An O atom (bonded to 2 In and 1 Ga; 3.01 Å from the defect) at an O vacancy (charge 0; the missing O was bonded to 4 In; nearest metals In at 1.8 Å, In at 1.9 Å, In at 2.3 Å, In at 2.8 Å and Zn at 3.8 Å) in amorphous In-Ga-Zn-O (In:Ga:Zn = 3:1:1) was studied in r²SCAN (remark: such values missed their lab check; a learned potential made the glass; the structure isn't a minimum in HSE06; includes a lasting rearrangement of the glass), where its ¹⁷O quadrupole coupling C_Q (eQV_zz/h) equals 5.14 MHz and its electric-field-gradient (EFG) asymmetry η equals 0.23. Within r²SCAN, an O atom (bonded to 3 In and 1 Zn at 1.99 to 2.21 Å) (the higher in coupling of 2 such) in amorphous In-Ga-Zn-O (In:Ga:Zn = 2:1:3) (pristine structure from quench run 5) (remark: such values missed their lab check; a learned potential made the glass) is found to have a ¹⁷O quadrupole coupling C_Q (eQV_zz/h) of 0.81 MHz and an electric-field-gradient (EFG) asymmetry η of 0.79. Within r²SCAN, an O atom (bonded to 2 In and 1 Zn; 3.04 Å from the defect) at an O vacancy holding two H (charge +2; as one H on metal and a hydroxyl; the missing O was bonded to 2 In and 2 Zn; nearest metals Zn at 2.2 Å, In at 2.2 Å, Zn at 2.3 Å, In at 2.6 Å and In at 2.9 Å) in amorphous In-Zn oxide (In:Zn = 2:1) (remark: such values missed their lab check; a learned potential made the glass; includes a lasting rearrangement of the glass) is found to have a ¹⁷O quadrupole coupling C_Q (eQV_zz/h) of 5.38 MHz and an electric-field-gradient (EFG) asymmetry η of 0.61. Within r²SCAN, an O atom (bonded to 2 In and 2 Zn at 2.03 to 2.31 Å) in amorphous ternary oxide containing indium and zinc in a mole ratio of 1 to 5 (pristine structure from quench run 6) (remark: such values missed their lab check; a learned potential made the glass) is found to have a ¹⁷O quadrupole coupling C_Q (eQV_zz/h) of -2.56 MHz and an electric-field-gradient (EFG) asymmetry η of 0.86. Within LAK on r2SCAN geometries, an O atom (bonded to 2 In and 1 Ga; 3.82 Å from the defect) at interstitial H (charge -1; as a hydroxyl; nearest metals Ga at 2.5 Å, In at 2.5 Å, In at 2.9 Å, In at 2.9 Å and Ga at 2.9 Å) in amorphous ternary oxide containing indium and gallium in a mole ratio of 2 to 1 (remark: such values missed their lab check; a learned potential made the glass; metals trap two of the electrons, and in HSE06 such forms are almost never as stable as charge +1; includes a lasting rearrangement of the glass) is found to have a ¹⁷O quadrupole coupling C_Q (eQV_zz/h) of 4.78 MHz. Within LAK on r2SCAN geometries, an O atom (bonded to 1 In and 2 Ga; 3.49 Å from the defect) at an O vacancy (charge 0; the missing O was bonded to 1 In, 1 Ga and 1 Zn; nearest metals Ga at 1.7 Å, Zn at 1.7 Å, In at 2.9 Å, Ga at 3.1 Å and Ga at 3.2 Å) in amorphous In-Ga-Zn-O (In:Ga:Zn = 1:2:1) (remark: such values missed their lab check; a learned potential made the glass; includes a lasting rearrangement of the glass; the sign means little, as η is near 1) is found to have a ¹⁷O quadrupole coupling C_Q (eQV_zz/h) of -3.71 MHz. An O atom (bonded to 3 In at 2.09 to 2.21 Å) in amorphous In-Ga-Zn-O (In:Ga:Zn = 10:1:1) (pristine structure from quench run 7) was studied in r²SCAN (remark: such values missed their lab check; a learned potential made the glass), where its ¹⁷O quadrupole coupling C_Q (eQV_zz/h) equals -2.88 MHz and its electric-field-gradient (EFG) asymmetry η equals 0.85. Within r²SCAN, an O atom (bonded to 1 In, 1 Ga and 2 Zn; 3.28 Å from the defect) at interstitial H (charge -1; as H on metal; nearest metals Zn at 1.6 Å, Zn at 1.8 Å, In at 2.6 Å, Ga at 3.1 Å and Ga at 3.4 Å) in amorphous In-Ga-Zn-O (In:Ga:Zn = 2:3:1) (remark: such values missed their lab check; a learned potential made the glass; usually not the lowest form at this charge; includes a lasting rearrangement of the glass) is found to have a ¹⁷O quadrupole coupling C_Q (eQV_zz/h) of 2.39 MHz and an electric-field-gradient (EFG) asymmetry η of 0.33.